| crystal | symmetry | system | theory | remark | result |
|---|---|---|---|---|---|
| ScCu2 | I4/mmm | - | r²SCAN | - | average DOS within approximately ±0.2 eV of the Fermi level 0.352 states/eV per atom; average v_F 5.395 10⁵ m/s |
| α-titanium(II) oxide | - | under biaxial strain of -3% in the (001) plane | TPSS | doubtful: the average over energy may be far from the value at the Fermi level itself, and can even change the other way | average DOS within approximately ±0.2 eV of the Fermi level 0.351 states/eV per atom |
| Hf2Ti2Si3Ge | Pm | strained +3.6% in shear between [001] and [010] | GGA-PBE | - | average DOS within approximately ±0.2 eV of the Fermi level 0.287 states/eV per atom; strain energy per atom 9.237 meV atom⁻¹; τ 4.998 GPa |
| Na4AgAlSn2 | C2/m | - | revPBE | doubtful | average DOS within approximately ±0.2 eV of the Fermi level 0.118 states/eV per atom |